DFT results

Formula	Space group	Case	Theory	Result
cesium potassium aluminum arsenide Cs2KAlAs2	Pccm, #49	-	r2SCAN+rVV10	formation energy -0.71 eV per atom
TaNiOs2	Pnma	-	r²SCAN	volume 14.0 Å³ per atom
SiBr3F	Pnma, #62	-	r2SCAN+D4	density 3.06 g/cm³; energy above competing phases 20 meV/atom
Eu-Ni-Au compound EuNi4Au	F-43m, #216	-	r²SCAN	volume 14.3 Å³ per atom
Li-Sn compound Li5Sn	P6/mmm, #191	-	GGA-PBE	density 2.34 g/cm³; cohesive energy 2.16 eV/atom; states at Fermi level 0.44 per eV per atom
manganese vanadium fluoride Mn3VF8	P2, #3	-	r2SCAN+U	formation energy -2.96 eV per atom
silver zinc niobium selenide AgZnNbSe4	P-42m, #111	-	r2SCAN+rVV10	formation energy -0.47 eV per atom
VReO6	R3	-	HSE	theoretical least direct gap 3.51 eV
cesium aluminum hydride CsAlH2	Cmcm, #63	-	r²SCAN	formation energy -0.27 eV per atom
copper indium bromide CuInBr4	I-4, #82	-	GGA-PBE	volume 36.7 Å³ per atom
In4AsP3	I-42m	gap: G0W0, wavelength: 589, thickness: 500	r2SCAN with independent particles and G0W0's gap	spread of the onset of absorption between polarisations 0.00 eV; absorption coefficient at 589 nm 6.43 per μm; limiting solar efficiency of a film 500 nm thick 30.6 %; electronic permittivity by independent particles 9.71
Na5SbO5	C2/m, #12	-	r²SCAN	net magnetic moment 0.00 μB per atom